Computed values

LAK on r2SCAN geometries gives an O atom (bonded to 2 In and 1 Ga at 1.87 to 2.10 Å) in non-crystalline InGaZnO4 formed by cooling at 270 kelvin per picosecond (defect-free, quenched sample 3) (remark: such values missed their lab check; a learned potential made the glass) an oxygen-17 quadrupolar coupling C_Q of 5.51 MHz.